When Na2Sc2NpSe6 (C2/m) is calculated with r²SCAN+rVV10, the field gradient Vzz (Na) is -0.174 ×10²¹ V/m², the field gradient's asymmetry (Na) is 0.16, the quadrupole coupling size (Na) is 0.437 MHz, the highest NQR line (Na) is 0.219 MHz, the field gradient Vzz (Sc) is 0.25 ×10²¹ V/m² and the field gradient's asymmetry (Sc) is 0.26.
When Zr2PdAl3 (P63/mmc) is calculated with r²SCAN, the field gradient Vzz (Zr) is 1.20 ×10²¹ V/m², the field gradient's asymmetry (Zr) is 0.00, the quadrupole coupling size (Zr) is 5.09 MHz, the highest NQR line (Zr) is 1.53 MHz, the field gradient Vzz (Pd) is 3.59 ×10²¹ V/m² and the field gradient's asymmetry (Pd) is 0.00.
When Ni2VS4 (Imma) is calculated with r²SCAN, the field gradient Vzz (V) is -3.08 ×10²¹ V/m², the field gradient's asymmetry (V) is 0.88, the quadrupole coupling size (V) is 3.87 MHz and the highest NQR line (V) is 0.760 MHz.
We ran r²SCAN on Hf4ZnC2Bi (P-6m2) and found that its field gradient Vzz (Bi) is -50.2 ×10²¹ V/m², its field gradient's asymmetry (Bi) is 0.00, its quadrupole coupling size (Bi) is 512 MHz and its highest NQR line (Bi) is 85.3 MHz.
When Pb3Pa2Se8 (C2/m) is calculated with r²SCAN+rVV10, the field gradient Vzz (Pa) is 21.8 ×10²¹ V/m² and the field gradient's asymmetry (Pa) is 0.96.
We ran r²SCAN+rVV10 on C7H15NO5 (P21) and found that its field gradient Vzz (N) is -2.60 ×10²¹ V/m², its field gradient's asymmetry (N) is 0.79, its quadrupole coupling size (N) is 1.29 MHz and its highest NQR line (N) is 1.22 MHz.
When V3Cr2B6 (Cmmm) is calculated with r²SCAN, the field gradient Vzz (Cr) is -2.01 ×10²¹ V/m², the field gradient's asymmetry (Cr) is 0.73, the quadrupole coupling size (Cr) is 7.31 MHz and the highest NQR line (Cr) is 3.96 MHz.
When ordered TlTe0.5S1.5 (Pnma) is calculated with r²SCAN+rVV10, the field gradient Vzz (Tl) is -5.17 ×10²¹ V/m², the field gradient's asymmetry (Tl) is 0.78, the field gradient Vzz (Te) is -33.0 ×10²¹ V/m² and the field gradient's asymmetry (Te) is 0.03.
We ran r²SCAN on KCoAu3(CN)6 (P312) and found that its field gradient Vzz (K) is 1.10 ×10²¹ V/m², its field gradient's asymmetry (K) is 0.00, its quadrupole coupling size (K) is 1.60 MHz, its highest NQR line (K) is 0.800 MHz, its field gradient Vzz (Co) is 11.4 ×10²¹ V/m² and its field gradient's asymmetry (Co) is 0.00.
We ran r²SCAN on CaLa2Mg9 (R-3m) and found that its field gradient Vzz (Ca) is 0.32 ×10²¹ V/m², its field gradient's asymmetry (Ca) is 0.00, its quadrupole coupling size (Ca) is 0.313 MHz, its highest NQR line (Ca) is 0.067 MHz, its field gradient Vzz (La) is -5.62 ×10²¹ V/m² and its field gradient's asymmetry (La) is 0.00.
We ran r²SCAN on Ni2RuAl3 (P4/mmm) and found that its field gradient Vzz (Ni) is -1.21 ×10²¹ V/m², its field gradient's asymmetry (Ni) is 0.00, its quadrupole coupling size (Ni) is 4.73 MHz, its highest NQR line (Ni) is 2.37 MHz, its field gradient Vzz (Ru) is 4.96 ×10²¹ V/m² and its field gradient's asymmetry (Ru) is 0.00.
We ran r²SCAN+rVV10 on Pd5AlI2 (I4/mmm) and found that its field gradient Vzz (Al) is -0.54 ×10²¹ V/m², its field gradient's asymmetry (Al) is 0.00, its quadrupole coupling size (Al) is 1.91 MHz, its highest NQR line (Al) is 0.572 MHz, its field gradient Vzz (I) is 21.9 ×10²¹ V/m² and its field gradient's asymmetry (I) is 0.00.